an optimally tuned hybrid (PBE-based, with a spin-orbit correction) predicts that Al2TeSe2 (I41md) has a calculated excess of the least direct gap over the band gap, by the optimally tuned hybrid of 0.07 eV.
an optimally tuned hybrid (PBE-based) predicts that KBS2 (R-3c) has a calculated excess of the least direct gap over the band gap, by the optimally tuned hybrid of 0.01 eV, a tuned share of exact exchange at short range of 37.7 % and a spread of the Wannier function that it's tuned on of 4.28 Å².
an optimally tuned hybrid (PBE-based, with a spin-orbit correction) gives Sc4Nb4(TeO4)(PO4)8(SO4)3 (P1) a calculated excess of the least direct gap over the band gap, by the optimally tuned hybrid of 0.00 eV.
an optimally tuned hybrid (PBE-based) gives Ni2C6P2O9 (P-43m) a calculated excess of the least direct gap over the band gap, by the optimally tuned hybrid of 0.00 eV, a tuned share of exact exchange at short range of 18.2 % and a spread of the Wannier function that it's tuned on of 2.74 Å².
an optimally tuned hybrid (PBE-based, with a spin-orbit correction) gives Ca4Sb2Te (I-42d) a calculated excess of the least direct gap over the band gap, by the optimally tuned hybrid of 0.25 eV.
an optimally tuned hybrid (PBE-based, with a spin-orbit correction) gives ilmenite-type CuVO3 (R-3) a calculated excess of the least direct gap over the band gap, by the optimally tuned hybrid of 0.04 eV.
an optimally tuned hybrid (PBE-based, with a spin-orbit correction) gives monoclinic Ga2Se3 a calculated excess of the least direct gap over the band gap, by the optimally tuned hybrid of 0.00 eV.
an optimally tuned hybrid (PBE-based, with a spin-orbit correction) gives rhombohedral Zn2GeO4 a calculated excess of the least direct gap over the band gap, by the optimally tuned hybrid of 0.00 eV.
an optimally tuned hybrid (PBE-based, with a spin-orbit correction) predicts that stannite-type Cu2ZnSiTe4 has a calculated excess of the least direct gap over the band gap, by the optimally tuned hybrid of 0.07 eV.
an optimally tuned hybrid (PBE-based, with a spin-orbit correction) predicts that CuCdAlS3 (Cm) has a calculated excess of the least direct gap over the band gap, by the optimally tuned hybrid of 0.00 eV.
an optimally tuned hybrid (PBE-based, with a spin-orbit correction) predicts that ScGaO3 (P63cm) has a calculated excess of the least direct gap over the band gap, by the optimally tuned hybrid of 0.12 eV.
an optimally tuned hybrid (PBE-based, with a spin-orbit correction) gives BaMgO2 (P3121) a calculated excess of the least direct gap over the band gap, by the optimally tuned hybrid of 0.11 eV.